Calculated properties

Calculations on TiSiC2 (P3m1) (+2% biaxial strain in the (0001) plane, other dimensions held) with r2SCAN yield a computed E_gap of 1.29 eV.

With PBEsol, we obtain for ScAlO3 (R3c) a computed E_gap of 4.75 eV.

Calculations on Ga2S2Se (Imm2) (-1.2% biaxial strain in the (100) plane) with PBE (remark: without LO-TO splitting) yield a highest Γ-point phonon frequency of 335 cm-1.

With PW91, we obtain for an atomically thin sheet of ZrTaSe4 (+3.2% equibiaxial in-plane strain) a density of electronic states g(E) within roughly 0.2 eV on either side of the Fermi level of 0.469 states/eV per atom, an E_strained − E_unstrained of 20.29 meV per atom and a mean normal membrane stress (tension positive) of 2.414 N/m.

Calculations on Li2CuTeS3I (Cm) (under biaxial strain of +2% in the (010) plane) with GLLB-SC (remark: doubtful: the k-points may have missed a band edge, or a crossing of bands) yield a computed E_gap of 2.40 eV.

With PBEsol, we obtain for Co3NiGeSi3 (R3) (+0.75% shear strain between [11-20] and [1-100]) a density of electronic states g(E) within roughly 0.2 eV on either side of the Fermi level of 0.392 states/eV per atom, an E_strained − E_unstrained of 0.214 meV per atom and a shear stress component of 0.818 GPa.

With PBE, we obtain for Fe3Co2Ni (P4/mmm) (under biaxial strain of +1% in the (100) plane) a density of electronic states g(E) within roughly 0.2 eV on either side of the Fermi level of 1.050 states/eV per atom, a DOS spin polarization near E_F of -71.26 %, a maximum local spin moment of 2.797 μB, an E_strained − E_unstrained of 0.586 meV per atom and a mean in-plane normal stress in the tension-positive convention of 1.053 GPa.

Calculations on MgZn5O6 (P3m1) (under biaxial strain of +1.5% in the (10-10) plane) with PBE yield a computed E_gap of 1.14 eV.

With r2SCAN+D4, we obtain for ordered AuGaS0.25Se1.75 (P3m1) a density of electronic states g(E) within roughly 0.4 eV on either side of the Fermi level of 0.310 states/eV per atom.

With r2SCAN, we obtain for InNiAu2Sn2 (Immm) a formation energy per atom of -0.03 eV per atom.

Calculations on ordered CuMnAs0.5Sb0.5 (P4mm) (under uniaxial strain of +2.4% in the [001] direction, other dimensions fixed) with PBEsol (remark: not the ground state) yield a net magnetization of 1.20 μ_B/atom.

With PET-OMat-S+D3(BJ) (machine-learned potential), we obtain for MoSTe (Cm) (+1.5% [001] uniaxial strain) a volume of 21.3 A^3/atom.